compound, symmetry, system, expt., method, remark, result
Ni9Ge2As, P4/mmm, "In substituting for Ge, 1 in 8", -, r2SCAN+SOC, "doubtful: the average over energy may be far from the value at the Fermi level itself, and can even change the other way", electronic density of states near the Fermi level (within about 0.4 eV) 0.651 states/eV per atom
MgSc3N, P1, "neutral Sc vacancy defect (Vac(Sc)) (site 1 of 6), 30-atom cell", -, WC, -, electronic density of states near the Fermi level (within about 0.4 eV) 1.007 states/eV per atom
A15 Mo3Si, Pm-3n, "Nb substitutional on Si (Nb(Si)), 25% Nb", -, WC, -, electronic density of states near the Fermi level (within about 0.4 eV) 0.566 states/eV per atom
AuCuSi2, P2/m, "neutral Au-on-Si antisite, 32-atom cell", -, DFT-HSE06, -, electronic density of states near the Fermi level (within about 0.4 eV) 0.191 states/eV per atom
SrLaRu2Ge2, P4mm, "Ba substitutional on La (Ba(La)), 1 in 4", -, DFT-PBEsol, -, electronic density of states near the Fermi level (within about 0.4 eV) 0.609 states/eV per atom
Sc2IrAl, Fm-3m, "neutral Al vacancy defect (Vac(Al)), 32-atom cell", -, DFT-HSE06, -, electronic density of states near the Fermi level (within about 0.4 eV) 0.330 states/eV per atom
La8SiGe5, I-4, "Ga substitutional on Ge (Ga(Ge)) (site 2 of 2), 1 in 10", -, DFT-PBEsol, -, electronic density of states near the Fermi level (within about 0.4 eV) 0.710 states/eV per atom
FePt3, P4/mmm, -, FePt3 (phase not stated): ordered moment 3.3 μB (for Fe), MVS, -, electronic density of states near the Fermi level (within about 0.4 eV) 0.744 states/eV per atom; maximum local spin moment 3.567 μB
Cr2InS4, I4_1/amd, -, -, r2SCAN+rVV10, -, electronic density of states near the Fermi level (within about 0.4 eV) 0.366 states/eV per atom; spin polarization near the Fermi level 73.63 %; maximum local spin moment 3.213 μB
Ta3W2, I4/mmm, "Mo substitutional on W (Mo(W)), 1 in 10", -, TM, -, electronic density of states near the Fermi level (within about 0.4 eV) 0.927 states/eV per atom
Y6Ge2SnSe3, P-1, "Sb substituting for Ge, 1 in 6", -, DFT (LDA), -, electronic density of states near the Fermi level (within about 0.4 eV) 0.249 states/eV per atom
BaPt4B4, I4/m, "Al substitutional on B (Al(B)), 1 in 12", -, DFT-HSE06, -, electronic density of states near the Fermi level (within about 0.4 eV) 0.196 states/eV per atom